Calculated properties

We ran vdW-DF2 on SrCaHf2N4 (P4mm) (remark: doubtful) and found that its conduction-band effective mass is 0.39 mₑ. When CrO6Pb2Sb (C2/m) is calculated with optPBE-vdW, the conduction-band effective mass is 1.34 mₑ.